{"formula": "adsorbed H2Se on TMS-capped α-cristobalite SiO2(101), 2.4 O-TMS/nm² and 2.4 OH/nm²", "case": "coverage 0.61 per nm², intact", "xc": "r²SCAN+rVV10", "remark": "one of several forms of this termination", "deformation energy of the surface [eV]": 0.11, "deformation energy of the adsorbate [eV]": 0.00, "interaction energy of the deformed adsorbate and surface [eV]": -0.55, "nonlocal dispersion term of the adsorption energy [eV]": -0.22, "zero-point energy change on adsorption [eV]": 0.06, "highest harmonic wavenumber of the adsorbate [cm-1]": 2412}
{"formula": "Hf(OMe)4 adsorbed on amorphous HfO2 with 6.7 OH per nm²", "case": "coverage 0.84 per nm², intact", "xc": "r²SCAN+rVV10", "remark": "one small patch, and a learned potential made the glass", "deformation energy of the surface [eV]": 2.48, "deformation energy of the adsorbate [eV]": 4.15, "interaction energy of the deformed adsorbate and surface [eV]": -10.16, "nonlocal dispersion term of the adsorption energy [eV]": -1.14}
{"formula": "HF adsorbed on Si(111), with one CH3 on each top Si atom", "case": "coverage 0.87 per nm², intact", "xc": "r²SCAN+rVV10", "deformation energy of the surface [eV]": 0.01, "deformation energy of the adsorbate [eV]": 0.01, "interaction energy of the deformed adsorbate and surface [eV]": -0.18, "nonlocal dispersion term of the adsorption energy [eV]": -0.04, "zero-point energy change on adsorption [eV]": 0.04, "highest harmonic wavenumber of the adsorbate [cm-1]": 3920}